Tl₄GeTe₃ [I4/mcm] was studied in DFT-PBE, where its heat of formation equals -0.19 eV per atom.
Cs₇Mn₂F₁₁ [Cmmm] was studied in r²SCAN+U, where its heat of formation equals -2.91 eV per atom.
Within DFT-r2SCAN, LiMnAlSb₂ [P4̄m2] is found to have a heat of formation of -0.35 eV per atom.
Within DFT-r2SCAN, Li₂MgMn₃O₈ [R3̄m] is found to have a heat of formation of -2.29 eV per atom.
Within DFT-r2SCAN, pyrite-type FeO2 [Pa-3] is found to have a heat of formation of -1.21 eV per atom.
Within DFT-r2SCAN, YZr₅Pb₂Se [Amm2] (spin-unpolarized) is found to have a heat of formation of -0.56 eV per atom.
CsIr₂P₂ [I4/mmm] was studied in DFT-PBEsol, where its heat of formation equals -0.67 eV per atom.
SrLaScO₄ [Aem2] (spin-unpolarized) was studied in DFT-PBE, where its heat of formation equals -3.27 eV per atom.
Within DFT-PBEsol, RuOs₂O₆ [P4₂/mnm] is found to have a heat of formation of -1.04 eV per atom.
Cs₃AuPb₄ [P4̄m2] was studied in r²SCAN+rVV10, where its heat of formation equals -0.34 eV per atom.
Cu2ZnTe3 [Imm2] was studied in r²SCAN+rVV10, where its heat of formation equals -0.17 eV per atom.
Within DFT-r2SCAN, NaCdP [Pnma] is found to have a heat of formation of -0.46 eV per atom.
Within r²SCAN+rVV10, Cu₃CrI₄Br₂ [P1] is found to have a heat of formation of -0.41 eV per atom.
Within rev-vdW-DF2, LiY2TeBr5 [P1] is found to have a heat of formation of -1.67 eV per atom.
NH4BH4 [F-43m] was studied in DFT-PBE, where its heat of formation equals -0.20 eV per atom.
Within DFT-r2SCAN, naquite (iron monosilicide) is found to have a heat of formation of -0.28 eV per atom. In the lab, FeSi (P213) shows a formation enthalpy of -76.9 kJ/mol (298 K).
Within DFT-r2SCAN, MnCrVO₄ [Imma] is found to have a heat of formation of -2.41 eV per atom.
VFeP [Pnma] was studied in DFT-PBE, where its heat of formation equals -0.83 eV per atom.
Cs₄RbCl₅ [I4/m] was studied in DFT-PBE, where its heat of formation equals -2.00 eV per atom.
Within r²SCAN+U+rVV10, V₂O₂(OH)₃ [Cm] is found to have a heat of formation of -1.87 eV per atom.
Within r²SCAN+rVV10, Li₃Ba₂Sb₄ [Ibam] is found to have a heat of formation of -0.89 eV per atom.
Within r²SCAN+U, VReCl₆ [P3̄1m] is found to have a heat of formation of -1.09 eV per atom.
Within r²SCAN+rVV10, Ca₂NI [R3̄m] is found to have a heat of formation of -1.42 eV per atom.
Within DFT-r2SCAN, LuPt4Al [I4/mmm] is found to have a heat of formation of -1.15 eV per atom.
Within DFT-r2SCAN, Ca₂Pd₂In [C2/c] is found to have a heat of formation of -0.77 eV per atom.
ThMgGa [I4/mmm] was studied in DFT-r2SCAN, where its heat of formation equals -0.41 eV per atom.
K₂GdF₅ [Cmcm] was studied in r²SCAN+rVV10, where its heat of formation equals -3.69 eV per atom.
Within DFT-r2SCAN, LaMgSi [P4/nmm] is found to have a heat of formation of -0.58 eV per atom.
Within r²SCAN+rVV10, K₂Na₄O₃ [P3̄m1] is found to have a heat of formation of -1.25 eV per atom.
LaAsO3 [Pnma] was studied in r²SCAN+rVV10, where its heat of formation equals -2.72 eV per atom.
CsCl-type VMn was studied in DFT-r2SCAN, where its heat of formation equals -0.22 eV per atom.
KCoO₂ [P3̄m1] was studied in r²SCAN+U, where its heat of formation equals -1.32 eV per atom.